Calculated properties

## Ba3Al12S20 (barium aluminum sulfide) (Pmn2_1), (010) surface
RPBE results
remark: relaxed again to a volume 8% larger than its try's
ΔE_ads(NH) at the RPBE level: -1.49 eV

## Ca3Sr2C3P2 (010) (Pnma)
RPBE results
ΔE_ads(NH) at the RPBE level: 0.40 eV

## Ti-Al compound TiAl12 (P6_3/m), (0001) surface
RPBE results
ΔE_ads(NH) at the RPBE level: -0.63 eV
ΔE_ads(NH2) at the RPBE level: -0.42 eV
DFT-RPBE adsorption energy of NH relative to that of NH2: -0.21 eV